First-principles data

According to TASK, interstitial O near the interface of amorphous HfO2 on amorphous InGaZn4O7 (0.3 Å into the amorphous HfO2 from interface 2, bonded to 1 O at charge +2, bonded to 1 Hf + 1 In + 1 Zn at charge -2) (remark: one site in one model; the glass itself may hold the carrier; includes a wider rearrangement of the stack; not converged with the cell's size; its depth differs with its charge; the same calculation in HSE06 missed its lab check) has a Fermi level above the amorphous InGaZn4O7 VBM at which charge states +2 and +1 have equal formation energy of 0.16 eV.
According to DFT (r2SCAN), C substituting for O, with H added, near the a-Al2O3/a-InGaZn4O7 interface (6.6 Å deep in a-InGaZn4O7, measured from interface 1) (remark: one site in one model; a metastable level in HSE06; the glass itself may hold the carrier; the passivant doesn't stay bonded at the defect; includes a wider rearrangement of the stack; the same calculation in HSE06 missed its lab check) has a Fermi level above the amorphous InGaZn4O7 VBM at which charge states 0 and -1 have equal formation energy of 0.86 eV.